Computed values

Sc3Hf4N8 in C2/m by DFT-r2SCAN => electrical resistivity at 300 K 22 μΩ·cm
cubic hafnium niobium carbide HfNb3C4 in Pm-3m by DFT-r2SCAN => electrical resistivity at 300 K 25 μΩ·cm
cubic scandium gallium oxide Sc3GaO in Pm-3m by DFT-PBEsol => electrical resistivity at 300 K 26 μΩ·cm
AlB2-type magnesium diboride by DFT-r2SCAN => electrical resistivity at 300 K 6 μΩ·cm [experiment: resistivity = 10 μΩ cm (AlB2 type, 300 K, clean sample)]
Ho3Ni6Ga2 in Im-3m by DFT-r2SCAN => electrical resistivity at 300 K 102 μΩ·cm
Sc2SnP in R-3m by DFT-PBEsol => electrical resistivity at 300 K 32 μΩ·cm
Pd5AlI2 in I4/mmm by DFT-PBEsol => electrical resistivity at 300 K 57 μΩ·cm
Sc3P2Te in P63/mmc by DFT-r2SCAN => electrical resistivity at 300 K 19 μΩ·cm
monoclinic scandium oxide Sc6O5 in C2/m by DFT-r2SCAN => electrical resistivity at 300 K 86 μΩ·cm
orthorhombic vanadium carbide V4C3 in Cmmm by DFT-PBEsol => electrical resistivity at 300 K 25 μΩ·cm
monoclinic Sr-Ag-Al compound Sr2AgAl3 in Cm by DFT-r2SCAN => electrical resistivity at 300 K 49 μΩ·cm
cubic Li-Ni-Ga compound Li2NiGa in F-43m by DFT-r2SCAN => electrical resistivity at 300 K 8 μΩ·cm
tetragonal Ac-Ir-Sn compound AcIr2Sn2 in P4/nmm by DFT-r2SCAN => electrical resistivity at 300 K 45 μΩ·cm
hexagonal zirconium zinc telluride Zr6ZnTe2 in P-62m by DFT-r2SCAN => electrical resistivity at 300 K 84 μΩ·cm
tetragonal Li-Pd-Al compound LiPd6Al in P4/mmm by DFT-r2SCAN => electrical resistivity at 300 K 16 μΩ·cm
monoclinic titanium vanadium carbide TiVC2 in C2/m by DFT-r2SCAN => electrical resistivity at 300 K 35 μΩ·cm
tetragonal Ta-Co-Al compound TaCo2Al5 in I4/mmm by DFT-r2SCAN => electrical resistivity at 300 K 17 μΩ·cm
trigonal sodium copper sulfide NaCu4S4 in P-3m1 by DFT-r2SCAN => electrical resistivity at 300 K 28 μΩ·cm
hexagonal calcium gallium germanide CaGaGe in P63/mmc by DFT-PBEsol => electrical resistivity at 300 K 62 μΩ·cm
tetragonal Ni-Cu-Zn compound NiCu2Zn in P4/mmm by DFT-r2SCAN => electrical resistivity at 300 K 4 μΩ·cm
rhombohedral Pd-Zn-Al compound Pd4ZnAl3 in R3 by DFT-r2SCAN => electrical resistivity at 300 K 14 μΩ·cm
tetragonal titanium molybdenum nitride Ti4MoN4 in I4/m by DFT-PBEsol => electrical resistivity at 300 K 26 μΩ·cm
La2Rh2Ge in C2/c by DFT-PBEsol => electrical resistivity at 300 K 142 μΩ·cm
eta-Hf3N2 in R-3m by DFT-r2SCAN => electrical resistivity at 300 K 29 μΩ·cm
tetragonal palladium bismuth selenide Pd5BiSe2 in I4/mmm by DFT-r2SCAN => electrical resistivity at 300 K 41 μΩ·cm
rhombohedral strontium rhodium germanide Sr2RhGe in R3m by DFT-r2SCAN => electrical resistivity at 300 K 35 μΩ·cm
Sc4Ir7Ge6 in Im-3m by DFT-PBEsol => electrical resistivity at 300 K 53 μΩ·cm
tetragonal Pt-Cu-Ga compound PtCuGa4 in P4/mmm by DFT-r2SCAN => electrical resistivity at 300 K 11 μΩ·cm
tetragonal Zr-Ni-Zn compound Zr4NiZn in I422 by DFT-PBEsol => electrical resistivity at 300 K 125 μΩ·cm
hexagonal samarium palladium arsenide Sm2PdAs2 in P63/mmc by DFT-r2SCAN => electrical resistivity at 300 K 118 μΩ·cm
tetragonal neodymium magnesium germanide Nd2MgGe2 in P4/mbm by DFT-r2SCAN => electrical resistivity at 300 K 56 μΩ·cm
orthorhombic scandium palladium silicide Sc5Pd4Si6 in Immm by DFT-PBEsol => electrical resistivity at 300 K 51 μΩ·cm